{"formula": "triclinic lithium copper magnesium fluoride (Li₂CuMgF₆)", "sg": "P1, #1", "xc": "r²SCAN", "hole effective mass at 9° from [011̄] [m0]": 30}
{"formula": "tetragonal Zr₂NiRu intermetallic", "sg": "P4/mmm, #123", "xc": "r²SCAN", "imaginary dielectric function ε2 (interband only) at 3 eV": 15, "imaginary dielectric function ε2 (interband only) at 5 eV": 13}
{"formula": "tetragonal ScSbO₄", "sg": "I4₁md, #109", "xc": "r²SCAN", "O 2p electron count per atom (filled states)": 5.0, "mean energy of the filled oxygen 2p states measured from the valence band edge [eV]": -2.53}
{"formula": "Y2Pd5Pt5", "sg": "Pmmm", "xc": "r²SCAN", "bare Drude plasma energy [eV]": 4.71, "minimum unscreened ħω_p over polarizations [eV]": 3.95, "position of the lowest plasmon resonance [eV]": 8.42, "−Re(ε)/Im(ε) at a wavelength of 633 nm": 0.49, "solar absorptance of an opaque sample [%]": 33, "visible light transmittance of a 10 nm film [%]": 22}